Computed values

ordered Hf₀.₇₅Zr₀.₂₅O₂ in P1̄, ordered, space group P1̄, 41% unlike pairs; PBEsol; relative energy vs. the P1 ordering with 50% heteroatomic pairs 0.061 meV per atom